{"formula": "hexagonal RhNiP", "sg": "P-62m", "case": "(10-10) facet, film 15.3 angstroms in thickness", "xc": "DFT-r2SCAN", "work function [eV]": 4.95}
{"formula": "orthorhombic Y2Ni2Ga", "sg": "Immm", "case": "(010) facet, film 5.3 angstroms in thickness", "xc": "DFT-r2SCAN", "work function [eV]": 3.72}
{"formula": "tetragonal HfNbSn", "sg": "I4/mmm", "case": "(001) facet, film 15.2 angstroms in thickness", "xc": "vdW-DF-cx", "work function [eV]": 3.59}
{"formula": "rhombohedral Nb3WC4", "sg": "R-3m", "case": "(11-20) facet, film 7.8 angstroms in thickness", "xc": "DFT-r2SCAN", "work function [eV]": 3.93}
{"formula": "TiIrCoAl", "sg": "P4mm", "case": "(110) surface, 8.5 Å film", "xc": "DFT-PBEsol", "work function [eV]": 4.70}
{"formula": "nickel monoselenide (NiSe)", "case": "(110) film, ca. 9 Å thick, outermost selenium exchanged for sulfur", "xc": "HSE12s", "work function [eV]": 5.11}
{"formula": "tetragonal LaY4Al5", "sg": "P4/mmm", "case": "(101) facet, film 10.6 angstroms in thickness", "xc": "DFT-PBEsol", "work function [eV]": 3.43}
{"formula": "hexagonal Pd6Sn2Si", "sg": "P-62m", "case": "(10-10) facet, film 12.0 angstroms in thickness", "xc": "DFT-r2SCAN", "work function [eV]": 4.58}
{"formula": "tetragonal Ti2Nb2CN3", "sg": "P4/mmm", "case": "(110) facet, film 10.8 angstroms in thickness", "xc": "DFT-HSE06", "work function [eV]": 2.96}
{"formula": "monoclinic Ba2Ca3Ag2", "sg": "C2/m", "case": "(110) facet, film 4.2 angstroms in thickness", "xc": "r²SCAN+SOC", "work function [eV]": 2.41}
{"formula": "Sc3SbSe2", "sg": "C2/c", "case": "(010) surface, 11.7 Å film", "xc": "DFT-PBEsol", "work function [eV]": 3.82}
{"formula": "MnFeAl2", "sg": "I-4m2", "case": "(100) surface, 5.4 Å film", "xc": "DFT-r2SCAN", "work function [eV]": 4.44}
{"formula": "orthorhombic Pd3CuZn", "sg": "Cmcm", "case": "(110) facet, film 7.9 angstroms in thickness", "xc": "vdW-DF-cx", "work function [eV]": 4.85}
{"formula": "hexagonal triiron silicide (Fe3Si)", "sg": "P63/mmc", "case": "(0001) facet, film 8.1 angstroms in thickness", "xc": "v2-sregTM", "work function [eV]": 4.86}
{"formula": "rhombohedral ordered W1.5Mo1.5Al", "sg": "R32", "case": "(10-10) facet, film 6.0 angstroms in thickness", "xc": "DFT-HSE06", "work function [eV]": 4.38}
{"formula": "LaN2", "sg": "C2/c", "case": "(010) surface, 4.1 Å film", "xc": "DFT-r2SCAN", "work function [eV]": 2.24}
{"formula": "tetragonal Ti4Mo", "sg": "I4/m", "case": "(110) facet, film 10.1 angstroms in thickness", "xc": "DFT-r2SCAN", "work function [eV]": 3.47}
{"formula": "hexagonal MnPt3", "sg": "P63/mmc", "case": "(0001) facet, film 6.8 angstroms in thickness", "xc": "DFT-HSE06", "remark": "doubtful", "work function [eV]": 5.29}
{"formula": "Cr3Pd2", "case": "(110) film, ca. 8 Å thick, outermost chromium exchanged for vanadium", "xc": "DFT-HSE06", "work function [eV]": 4.68}
{"formula": "YPtAg", "case": "(010) film, about 14 Å thick, orientation given in the ordered crystal's axes, with lutetium in place of the outermost yttrium", "xc": "HSE12s", "work function [eV]": 2.86}
{"formula": "orthorhombic Ir3Co", "sg": "Imm2", "case": "(100) facet, film 6.7 angstroms in thickness", "xc": "vdW-DF-C09", "work function [eV]": 4.49}
{"formula": "orthorhombic Hf3Ti2C2N3", "sg": "Imm2", "case": "(010) facet, film 6.7 angstroms in thickness", "xc": "r²SCAN+SOC", "work function [eV]": 2.77}
{"formula": "cubic NaReF6", "sg": "Fm-3m", "case": "(001) facet, film 8.4 angstroms in thickness", "xc": "DFT-PBEsol", "work function [eV]": 5.87}
{"formula": "Nb2B3", "sg": "Cmcm", "case": "(001) surface, 6.2 Å film", "xc": "DFT-r2SCAN", "work function [eV]": 4.31}